Simulation summary

We ran HSE06 on BaPdS2 (Cmcm) and found that its calculated least direct gap is 1.32 eV and its calculated band gap with spin-orbit coupling is 1.32 eV.
We ran r2SCAN on OsSbS (P21/c) and found that its density is 10.21 g/cm³, its energy above competing phases is -56 meV/atom and its cohesive energy is 4.87 eV/atom. As measured, OsSbS (P21/c) has a density of 10.35 g/cm³ (arsenopyrite type, 298 K, X-ray density).
When MgAuCd2 (I4/mmm) is calculated with r2SCAN, the bulk modulus is 75 GPa.
We ran r2SCAN on SrPd₃O₄ (Pm3̄n) and found that its formation energy is -1.31 eV per atom.
When a neutral O monovacancy in Ag₂MgGeO₄ (Pc) (O-rich) is calculated with HSE06, the formation energy is 3.13 eV.
We ran RPBE on TiNi₂Cu (Pmmn) and found that its adsorption energy of O by RPBE is -0.90 eV.
When the (101̄2) Ti₅Si₃C surface (P6₃/mcm) is calculated with PBEsol, the surface energy is 2.39 J/m².
When the (100) Zr₅Si₂Sb₂ surface (Cmce) is calculated with r2SCAN, the work function is 4.63 eV.
We ran r2SCAN on the (0001) Y₃Mg surface (P6₃/mmc) and found that its surface energy is 0.95 J/m².
When Ba₂V₅O₉ (P4/mmm) is calculated with PBEsol, the density is 6.32 g/cm³, the energy above competing phases is -1 meV/atom and the states at Fermi level is 0.29 per eV per atom.
We ran G0W0 from r2SCAN on Ca₂PO₃N (Pnma) and found that its calculated excess of the least direct gap over the band gap by G0W0, before the exciton is 0.00 eV.
When Pd₈Au₃ (C2/m) is calculated with r2SCAN, the density is 13.93 g/cm³, the energy above competing phases is 6 meV/atom, the cohesive energy is 3.97 eV/atom and the states at Fermi level is 1.14 per eV per atom.